Calculated properties

PBE0-D3(BJ)/SMD//B3LYP-D4 gives the aqueous cleavage of the Ga-O bond of Ga(OH)2(H2O)-OSn(OH)3 (a cluster model of an oxide of In, Ga, Zn or Sn, such as IGZO or ITO) by H2O2 (keeping its O-O bond) (microsolvated by 3 extra waters, 1 mol/L etchant, metal binds the entering ligand first) (remark: this method missed its lab check; the change with temperature is unreliable; the metal has fewer neighbors than in many solids, so may react far more easily than its film; the metal may hold too few waters; ωB97M-V's barriers on metals are below measured ones; forms with a further bridge, which can be much lower, were left out) a log10 of the pseudo-first-order Eyring rate constant per bond in s⁻¹ at 80 °C and 1 mol/L etchant of 6.4.
r²SCAN+rVV10//rev-vdW-DF2 gives the reaction SiH4* → SiH3* + H* on Si-terminated tetragonal WSi2(112) precovered with 4.0 N(CH3)2 per nm² (1.24 nm² cell) (remark: the same calculation in rev-vdW-DF2 missed its lab check on clean surfaces' barriers; it binds differently on the clean surface) a transition-state destabilisation relative to the clean surface, both energies referenced to the gas (positive = less stable) of 0.29 eV.
r²SCAN+rVV10 on rescaled r²SCAN geometries gives oxygen trapped by the tantalum vacancy in tantalum hemicarbide (Ta2C) in #164 (V_Ta-trapped O, 5 Ta/1 C coordination, host C relaxed away from lattice sites, V_Ta formation counted, O delivered by H2O with H2 evolved, pure Ta reference) (remark: not checked against measurements) an energy of solution ΔE_sol (ZPE not included) of 4.20 eV and a dissolution energy with r2SCAN zero-point correction of 3.98 eV.
HSE06-D3//r²SCAN+rVV10 predicts that OH on Cl- and NH-terminated β-Si3N4(0001) (6.0 and 6.0 per nm², respectively) (molecular adsorption, coverage 0.67 nm⁻²) (remark: not checked against measurements; at best metastable, as a reacted form is lower in r2SCAN+rVV10) has an adsorption energy E_ads (negative = exothermic) of -0.21 eV.
r²SCAN on HSE06 geometries gives Be at the Si position next to Sc at the Si position (BeSi–ScSi) in 4H-silicon carbide (4H polytype, charge 0, spin 1/2, on the quasi-cubic site of Si and the quasi-cubic site of Si, about C1 symmetry, nucleus: Sc with 5 C at 2.12 to 2.91 Å, part of the defect, 3.79 Å from the atom with the most spin) (remark: transition-metal guests' couplings missed their lab check) a scandium-45 isotropic hyperfine constant of 20.4 MHz and an axial ⁴⁵Sc HFC parameter b (A_∥ = A_iso + 2b) of 11.3 MHz.
LAK on r²SCAN geometries predicts that an In atom (bonded to 6 O; 3.38 Å from the defect) at an O vacancy (charge +2; the missing O was bonded to 3 Ga; nearest metals Ga at 1.6 Å, Ga at 2.3 Å, Ga at 3.0 Å, Ga at 3.2 Å and Ga at 3.3 Å) in a-InGaZnO (In:Ga:Zn = 1:4:1) (remark: such values missed their lab check, which had only other elements; a learned potential made the glass; includes a lasting rearrangement of the glass) has a ¹¹⁵In NMR quadrupolar coupling parameter C_Q of 191 MHz.
harmonic transition-state theory on RPBE//rev-vdW-DF2 gives the reaction Co(tmeda)Cl2* → CoCl2* + tmeda* on Si-terminated CoSi2(111) (tmeda: tetramethylethylenediamine) a log10(k_f/s⁻¹) at 200 °C of 8.5, a log10(k_f/s⁻¹) at 300 °C of 9.4, a log10(k_f/s⁻¹) at 400 °C of 10.0 and a log10 of the reactive uptake coefficient per gas-surface collision at T = 300 °C of -7.9.
PBEsol on HSE06 geometries gives Ga on Si's site next to S on O's site in α-quartz SiO2 in P3221 (charge 0, spin 1/2, about C1 symmetry, nucleus: O with 2 Si at 1.62 Å, 3.08 Å from the atom with the most spin) an isotropic hyperfine parameter a for ¹⁷O of -12.1 MHz, an electron–nuclear dipolar coupling constant T for ¹⁷O (A∥ = A_iso + 2T) of -4.81 MHz, a nuclear quadrupole coupling constant of ¹⁷O of -5.04 MHz and a site spin magnetisation (Voronoi-cell integration) of 0.034 electrons.
RPBE predicts that Pd transport along the coincidence interface of Cu(111) with Ru(0001) (13:12 coincidence cell, rotation angle 16.1°, Ru strained by -2.7% and -2.7%) (remark: the same calculation in r2SCAN missed its lab check; an idealized interface) has a segregation energy relative to the most stable site in bulk Cu (negative = favourable) of -0.02 eV.
DD-RSH-CAM predicts that interstitial Zn (Zn_i) in rhombohedral bismuth telluride in #166 has a distance between Zn and its nearest neighbor Te in the +2 charge state of 2.60 Å.
rev-vdW-DF2//r²SCAN+rVV10 gives the reaction ZrCp(NMe2)3 → Zr(C5H5)(NMe2)2* + NMe2* (dissociative adsorption) on bare (10-10)-oriented wurtzite ZnO substrate (1.34 nm² slab cell) (remark: r2SCAN+rVV10 missed its lab check on barriers; a higher saddle may lie on the way; a lower path may exist; crowded by its periodic images; the saddle covers only a later part of the step; the saddle covers only part of the step) a reverse barrier of 0.92 eV.
RPBE at r²SCAN's lattice gives a Ga antisite on the As site next to S at the As position (GaAs–SAs) in gallium arsenide (GaAs) (q = -1, point group Cs) a mean S–Ga distance over 3 neighbors of the defect S atom in a 64-site cell with one k-point of 2.455 Å.
PBE0-D3(BJ)//ωB97X-D3(BJ) gives the gas-phase ligand exchange SiH(N(CH3)2)3 + GeH4 → SiH2(N(CH3)2)2 + GeH3N(CH3)2 (remark: not checked against measurements) an enthalpy of activation at 298 K (singlet pathway, from separated reactants) of 123.4 kJ/mol.
HSE06-D3(BJ)//r²SCAN+rVV10 gives the reaction Hf* + 4 F* + 2 CH3SH(g) → Hf vacancy + HfF2(SCH3)2(g) + 2 HF(g) at a top Hf atom (originally bonded to 6 F; already out on the surface, 6.3 Å from its lattice site) on fluorinated monoclinic HfO2(-111), with 18.3 F per nm² (in a rebuilt form of the surface, 1.31 nm² cell) (remark: r2SCAN+rVV10 missed its lab check on which materials etch; the surface has many rebuilt forms, and lower ones may exist; the surface is metastable, as it has a lower form) an energy of the overall reaction per atom removed of 4.15 eV.
LAK on r²SCAN geometries gives an O atom (neighbours Ga at 1.84 Å (which has 3 O), Ga at 1.85 Å (4 O), Zn at 2.13 Å (4 O); 3.4 Å from the defect) at an O vacancy holding one H (charge 0; as H on metal; the missing O was bonded to 2 Ga and 1 Zn; nearest metals Zn at 1.6 Å, Ga at 1.9 Å, Ga at 2.7 Å, Zn at 2.8 Å and Zn at 3.6 Å) in amorphous InGaZnO4 with a low mass density of 5.24 g cm⁻³ (remark: not checked against measurements; a learned potential made the glass; this form is never the stable one in HSE06) an oxygen-17 isotropic hyperfine coupling (HFC) of -43.4 MHz, a smallest-magnitude ¹⁷O A-tensor principal component of -31.8 MHz, a principal ¹⁷O hyperfine coupling constant of intermediate magnitude of -32.1 MHz and a ¹⁷O hyperfine tensor eigenvalue of greatest magnitude of -66.4 MHz.
r2SCAN predicts that an O atom (bonded to 3 In and 1 Zn; to 2 In and 1 Zn without the defect; 3.15 Å from the defect) at interstitial H (charge -1; as H on metal; nearest metals In at 2.0 Å, In at 2.0 Å, Ga at 2.6 Å, Zn at 3.2 Å and In at 3.3 Å) in amorphous In-Ga-Zn oxide (In:Ga:Zn = 2:3:1) (remark: such values missed their lab check; a learned potential made the glass; usually not the lowest form at this charge) has a ¹⁷O NMR quadrupolar coupling parameter C_Q of 2.77 MHz and a quadrupolar asymmetry of 0.54.
ωB97M-V/SMD//B3LYP-D4 predicts that the aqueous oxidation of the Si-H bond of Si-H at a corner of a ten-atom cage cut from silicon and capped with H, as on a (111) face (a cluster model of silicon) by H2O2 with F⁻ (3 further explicit waters, etchant at 1 mol/L, its parts already together, multistep oxidation) (remark: this method missed its lab check) has a largest free energy barrier at 25 °C measured from the reactants or any preceding minimum of 132.1 kJ/mol and a log10 of the Eyring rate constant per bond (s⁻¹) at 25 °C and 1 M preassociated etchant of -10.4.
B2GP-PLYP-D3(BJ)//ωB97X-D3(BJ) predicts that the gas-phase dissociative ionization e⁻ + Te(OH)(OtBu) → Te(OtBu) + OH⁺ + 2 e⁻ (remark: not checked against measurements) has a thermochemical reaction threshold ΔE(0 K) of 15.75 eV.
RPBE//rev-vdW-DF2 predicts that adsorbed Ni(CH3)Cl + adsorbed H → adsorbed NiCl + adsorbed CH4 on Al-terminated NiAl(100) has an activation energy E_a (reference: reactants adsorbed separately) of 1.00 eV.
HSE06 ΔSCF on r²SCAN+rVV10 geometries predicts that a Hf atom (in Cl4Hf; bonded to 4 Cl, and to 2 F of the surface) of reacted HfCl4 (turned into Cl4FHf (with F from the slab, on F and Ga)) on GaN(10-10), with one F on each top Ga and one H on each top N (θ = 1.01 nm⁻²) (remark: its lab check passed, but had no case like this; its calibration, in a metal, may not carry over; other products may be lower; less sure for a transition metal in a compound) has a BE(Hf 4f7/2) relative to E_vac of the surface prior to adsorption (single-line experimental calibration) of 23.09 eV.
r²SCAN+rVV10 gives the etch step Br2(g) → Br (on a further Br) + Br (on the site's neighbour Br and a further Br), with none of the surface's bonds parted (the first reaction of Br2 near the Ge-Ge back bond of (*Ge)3GeBr) on Ge(111):Br (1 Br per top Ge) (periodic slab with a lateral area of 1.25 nm²) (remark: not checked against measurements) a pre-reaction adsorption energy (negative = favorable) of -0.23 eV and a reaction energy from separated reactants to product of 1.57 eV.
r²SCAN with a full core hole predicts that an O atom (neighbours Zn at 1.90 Å (which has 5 O), Zn at 1.99 Å (5 O), In at 2.12 Å (6 O), In at 2.27 Å (5 O)) in amorphous oxide of In and Zn in the atomic ratio 1:2 (pristine structure from quench run 7, 1 eV line broadening, absolute energy scale set by the measured peak of ZnO) (remark: not checked against measurements; a learned potential made the glass) has a peak absorption cross section at the oxygen K edge (1st peak out of 4) of 0.95 Mb, a cross section at the 2nd of 4 maxima in the O K-edge NEXAFS of 0.91 Mb, an O K-edge XAS peak height (absolute cross section, 3rd of 4 peaks) of 0.51 Mb and an oxygen K-edge X-ray absorption cross section at peak 4 of 4 of 0.47 Mb.
ωB97M-V/SMD//B3LYP-D4 predicts that F⁻-mediated splitting of WO2(OH)-OWO2OH (WO3 model cluster) at its W–O bond under aqueous conditions (microsolvated by 3 extra waters, 1 mol/L etchant, metal binds the entering ligand first) (remark: this method missed its lab check; the change with temperature is unreliable; rough, as its top isn't a saddle; the metal has fewer neighbors than in many solids, so may react far more easily than its film; the metal may hold too few waters; ωB97M-V's barriers on metals are below measured ones; forms with a further bridge, which can be much lower, were left out) has a largest free energy barrier at 80 °C measured from the reactants or any preceding minimum of 33.5 kJ/mol and a log10 of the pseudo-first-order Eyring rate constant per bond in s⁻¹ at 80 °C and 1 mol/L etchant of 7.9.
r²SCAN on HSE06 geometries gives C at the O position next to Mg at the Ga position (CO–MgGa) in monoclinic gallium oxide (charge +2, spin 1/2, on the O site with 3 Ga at a mean 1.91 Å and the Ga site with 6 O at a mean 2.00 Å, about C1 symmetry, nucleus: Ga with 4 O at 1.79 to 1.94 Å, 2.67 Å from the atom with the most spin) (remark: the isotropic part lacks core polarization; in a test radical the isotropic part was over 25% off the all-electron value) an A_iso(⁶⁹Ga) of 92.7 MHz and an anisotropic part (A∥ − a_iso)/2 of the ⁶⁹Ga hyperfine interaction of 4.88 MHz.